Computed values

With r²SCAN+U, we obtain for monoclinic Mn<sub>2</sub>Ge<sub>2</sub>O<sub>7</sub> (space group C2/m) an energy above hull of 85 meV/atom and a density of 4.73 g/cm³.

With r²SCAN+rVV10, we obtain for tetragonal MgMnGa<sub>4</sub>Se<sub>8</sub> (space group P-4) an electron mass (in the ab plane) of 0.40 m_e and an electron mass (along c) of 0.51 m_e.

With r²SCAN+rVV10 shifted to the HSE06 gap, we obtain for monoclinic C<sub>4</sub>H<sub>8</sub>N<sub>2</sub>O<sub>3</sub> (space group P2<sub>1</sub>) a refractive index at long wavelengths of 1.64, an electronic permittivity of 2.68, a refractive index at 589 nm of 1.65, a birefringence at long wavelengths of 0.213, a birefringence at 589 nm of 0.228 and a Abbe number of 56.

With DFT (r2SCAN), we obtain for cubic ScHfZn<sub>4</sub> (space group F-43m) a states at Fermi level with spin-orbit coupling of 0.51 per eV per atom and a cohesive energy with spin-orbit coupling of 2.96 eV/atom.

With DFT (r2SCAN), we obtain for MgZnAl3 (space group P21/m) an interband ε2 (3 eV) of 8.4 and an interband ε2 (5 eV) of 1.6.

With r²SCAN shifted to the HSE06 gap, we obtain for rhombohedral LiIn<sub>2</sub>PaS<sub>6</sub> (space group R3) a computed onset above band gap of 0.04 eV, an onset of direct absorption at 10 per μm of 2.93 eV, a direct absorption at 589 nm of 0.00 per μm and an efficiency of an ideal solar cell 0.5 μm thick by direct absorption of 8.9 %.

With DFT (r2SCAN), we obtain for tetragonal TaCo<sub>2</sub>Ru (space group P4/mmm) a net magnetic moment of 0.00 μB per atom.

Calculations on Ag1 Te2 Tm1 (space group #164) with r²SCAN+rVV10 yield a bulk modulus of 57 GPa.

With r²SCAN+rVV10, we obtain for monoclinic C<sub>4</sub>H<sub>3</sub>N<sub>3</sub> (space group Pc) a mean electron effective mass of 5.00 electron masses.

Calculations on trigonal ordered Mg<sub>0.5</sub>Cd<sub>0.5</sub>S (space group P3m1) with DFT (r2SCAN) yield a field gradient Vzz (Mg) of 0.145 ×10²¹ V/m², a field gradient's asymmetry (Mg) of 0.00, a quadrupole coupling size (Mg) of 0.696 MHz, a highest NQR line (Mg) of 0.209 MHz, a field gradient Vzz (Cd) of -0.029 ×10²¹ V/m² and a field gradient's asymmetry (Cd) of 0.00.

Calculations on orthorhombic KGaGeTe<sub>3</sub> (space group Cmcm) with r²SCAN+rVV10 yield an absorption of a small sphere in water (400 to 700 nm) of 6.3 μm²/μm³ and an absorption of a small sphere in water (700 to 1350 nm) of 1.4 μm²/μm³.

With DFT (r2SCAN), we obtain for trigonal ScZrZn<sub>2</sub>Ga<sub>2</sub> (space group P-3m1) a quadrupole coupling size (Zr) of 35.0 MHz, a highest NQR line (Zr) of 10.5 MHz, a field gradient Vzz (Zn) of 4.65 ×10²¹ V/m², a field gradient's asymmetry (Zn) of 0.00, a quadrupole coupling size (Zn) of 13.7 MHz and a highest NQR line (Zn) of 4.11 MHz.

With DFT (r2SCAN), we obtain for trigonal Mg<sub>3</sub>InGa<sub>8</sub> (space group P3m1) a resistivity times mean free path along worst axis of 19.1 ×10⁻¹⁶ Ω m².

With DFT (r2SCAN), we obtain for cubic CaLaMgIn (space group F-43m) a permittivity at 633 nm (ε1) of -3.1 and a permittivity at 633 nm (ε2) of 28.

Calculations on monoclinic La<sub>4</sub>Rh<sub>4</sub>Ge<sub>3</sub> (space group C2/c) with DFT (r2SCAN) yield a plasma frequency of 1.80 eV, a rms Fermi velocity of 2.56 ×10⁵ m/s, a resistivity times mean free path of 41.2 ×10⁻¹⁶ Ω m², a lowest plasma frequency of 1.64 eV, a highest plasma frequency of 1.95 eV and a resistivity times mean free path along best axis of 36.0 ×10⁻¹⁶ Ω m².

With r²SCAN + SOC, we obtain for cubic MgTiF<sub>6</sub> (space group Fm-3m) a valence split off energy of 0.033 eV, a valence spin splitting of 0.00 meV, a valence spin splitting coefficient α of 0.00 eV Å, a conduction split off energy of 0.037 eV and a conduction spin splitting of 0.00 meV.

Calculations on VNi2Pt2 (space group C2/m) with DFT (r2SCAN) yield a mean spins with what they induce (V) of 0.78 μB.

Calculations on orthorhombic ordered Rb<sub>0.5</sub>Na<sub>0.5</sub>YF<sub>4</sub> (space group Pmmm) with DFT (r2SCAN) yield a nearest neighbours (Y–F) of 2.29 Å, a nearest neighbours (Na–F) of 2.53 Å and a nearest neighbours (Rb–F) of 2.66 Å.

Calculations on Tl4Pm3ErS8 (space group R-3m) with r²SCAN+rVV10 yield an electron density of states mass of 1.3 m_e, an effective density of conduction states at 300 K of 3.9e+19 per cm³, a distance to the next conduction band of 0.10 eV, a hole mass of 0.36 m_e, a hole density of states mass of 0.38 m_e and an effective density of valence states at 300 K of 5.9e+18 per cm³.

With r²SCAN+rVV10, we obtain for orthorhombic ordered ZrI<sub>0.5</sub>Cl<sub>2.5</sub> (space group Amm2) a nearest neighbours (Zr–Cl) of 2.53 Å and a nearest neighbours (Zr–I) of 2.86 Å.

Calculations on Ag4Bi3InS8 (space group R-3m) with DFT (r2SCAN) yield a bulk over shear modulus of 4.66, a longitudinal sound speed of 3.57 km/s, a transverse sound speed of 1.46 km/s, a mean sound speed of 1.65 km/s, a Debye temperature of 176 K and a minimum lattice thermal conductivity of 0.46 W/(m K).

With DFT (r2SCAN), we obtain for tetragonal ZrPd<sub>4</sub>As<sub>2</sub> (space group P4<sub>2</sub>/mnm) a permittivity at 633 nm (ε1) of -3.4 and a permittivity at 633 nm (ε2) of 17.

Calculations on orthorhombic Ba<sub>3</sub>In<sub>8</sub>Sn<sub>3</sub> (space group Immm) with DFT (r2SCAN) yield a states at Fermi level with spin-orbit coupling of 0.36 per eV per atom.

With DFT (r2SCAN), we obtain for triclinic Ti<sub>3</sub>O<sub>5</sub>(SeO<sub>3</sub>) (space group P1) an elastic constant (C11) of 108 GPa, an elastic constant (C12) of 80.4 GPa, an elastic constant (C13) of 41.9 GPa, an elastic constant (C22) of 213 GPa, an elastic constant (C23) of 62.3 GPa and an elastic constant (C33) of 148 GPa.